First-principles data

gas-phase reaction TiCl3(NEt2) → TiHCl3 + EtN=CHMe; transition-state theory on ωB97M-V//PBE0-D3(BJ) (remark: not checked against measurements; the saddle lies below the separated products); log10 of the high-pressure rate constant in s⁻¹ (200 °C): -8.4; log10 of the high-pressure rate constant in s⁻¹ (300 °C): -4.6; log10 of the high-pressure rate constant in s⁻¹ (400 °C): -2.0